DFT results

Task: estimate the DFT-PBEsol result for orthorhombic NbS5Ta (space group #74) (remark: doubtful: it includes the strain energy of another functional's geometry).
Answer: heat of formation -0.67 eV/atom

Task: estimate the DFT-PBEsol result for tetragonal Ag4Rh (space group #87).
Answer: heat of formation 0.16 eV/atom

Task: estimate the DFT-PBEsol result for trigonal C3Ge2Si4Sn (space group #156).
Answer: heat of formation 0.38 eV/atom

Task: estimate the DFT-PBEsol result for tetragonal HfO4Sn (space group #115).
Answer: heat of formation -2.60 eV/atom

Q: What does DFT (LDA) give for trigonal C8Mo3Si5 (space group #156)?
A: The heat of formation is 0.18 eV/atom.

Task: estimate the PET-OMat-S (machine-learned potential) result for cubic CuTa (space group #221).
Answer: heat of formation 0.19 eV/atom

Task: estimate the PBE+U result for hexagonal Ba3Fe2MoO9 (space group #194).
Answer: heat of formation -2.50 eV/atom

Task: estimate the DFT-r2SCAN result for hexagonal BeLa2SSb2 (space group #187).
Answer: heat of formation -0.87 eV/atom

Q: What does DFT (LDA) give for tetragonal BiPS4 (space group #82)?
A: The heat of formation is -0.32 eV/atom.

Q: What does optB88-vdW give for trigonal Al4BInN6 (space group #156) (remark: doubtful: it includes the strain energy of another functional's geometry)?
A: The heat of formation is -1.14 eV/atom.

Q: What does DFT-r2SCAN give for orthorhombic Co2O4Ru (space group #74)?
A: The heat of formation is -1.17 eV/atom.

Task: estimate the DFT-PBEsol result for cubic Ge2O6SnZr (space group #225).
Answer: heat of formation -1.64 eV/atom

Task: estimate the DFT-r2SCAN result for CuFeSe2 (space group P-42m) (remark: not the ground state; doubtful: it includes the strain energy of another functional's geometry).
Answer: heat of formation -0.19 eV/atom

Q: What does revPBE give for monoclinic Co2Ni2Si3V (space group #6) (remark: doubtful: it includes the strain energy of another functional's geometry)?
A: The heat of formation is -0.38 eV/atom.

Task: estimate the PBE+U result for Ba4EuTi2N6 (space group P-1).
Answer: heat of formation -1.23 eV/atom

Task: estimate the MACE-MPA-0 (machine-learned potential) result for trigonal Be2NbSi2Y (space group #164).
Answer: heat of formation -0.53 eV/atom

Q: What does DFT-PBEsol give for trigonal Al4As5B2N (space group #156)?
A: The heat of formation is 0.15 eV/atom.

Q: What does DFT-PBEsol give for rhombohedral Al3Mg2O8Sc (space group #166)?
A: The heat of formation is -3.13 eV/atom.

Task: estimate the DFT (LDA) result for orthorhombic CoMn3Ni4 (space group #65) (remark: doubtful: it includes the strain energy of another functional's geometry).
Answer: heat of formation 0.22 eV/atom

Q: What does MACE-MPA-0 (machine-learned potential) give for RhNiCuAl (space group P4mm) (remark: doubtful: it relaxed to a cell whose proportions differ from the given one's by over 8%)?
A: The heat of formation is -0.23 eV/atom.

Q: What does DFT-PBE give for orthorhombic S4SeTe3Tl8 (space group #35) (remark: doubtful: it includes the strain energy of another functional's geometry)?
A: The heat of formation is -0.17 eV/atom.

Q: What does DFT (LDA) give for W2Mo2SeTe7 (space group Pm) (remark: doubtful: it includes the strain energy of another functional's geometry)?
A: The heat of formation is -0.23 eV/atom.

Q: What does optB88-vdW give for trigonal BrCl2K3 (space group #164)?
A: The heat of formation is -2.15 eV/atom.

Q: What does r²SCAN+D4 give for trigonal AgGaO2 (space group #156)?
A: The heat of formation is -1.11 eV/atom.